Calculated properties

* CaBiTi(PO4)3 in R3c: r2SCAN meta-GGA mean Bader charge (Ca) 1.69 e, mean Bader charge (Bi) 2.14 e, mean Bader charge (Ti) 2.44 e, mean Bader charge (P) 3.88 e, mean Bader charge (O) -1.49 e
* Ba2Pd3Sn5 in Ibam, orthorhombic: r2SCAN meta-GGA mean Bader charge (Ba) 1.25 e, mean Bader charge (Pd) -0.83 e, mean Bader charge (Sn) 0.00 e
* C10H18O10Sr in P-1, triclinic: r²SCAN+rVV10 mean Bader charge (Sr) 1.71 e, mean Bader charge (H) 0.24 e, mean Bader charge (C) 0.68 e, mean Bader charge (O) -1.28 e
* La2MgPd2 in P4/mbm, tetragonal: r2SCAN meta-GGA mean Bader charge (La) 1.33 e, mean Bader charge (Mg) 0.75 e, mean Bader charge (Pd) -1.71 e
* Y4In3 in R-3: r2SCAN meta-GGA mean Bader charge (Y) 1.33 e, mean Bader charge (In) -1.77 e
* MgTi2CrIr2Al2 in P-4m2: r2SCAN meta-GGA mean Bader charge (Mg) 1.55 e, mean Bader charge (Ti) 1.32 e, mean Bader charge (Cr) 0.12 e, mean Bader charge (Ir) -3.73 e, mean Bader charge (Al) 1.57 e
* LaRuIn in C2/m: r2SCAN meta-GGA mean Bader charge (La) 1.18 e, mean Bader charge (Ru) -0.98 e, mean Bader charge (In) -0.20 e
* CsTlGa2Br8 in R-3, rhombohedral: r²SCAN+rVV10 mean Bader charge (Cs) 0.87 e, mean Bader charge (Tl) 0.73 e, mean Bader charge (Ga) 1.40 e, mean Bader charge (Br) -0.55 e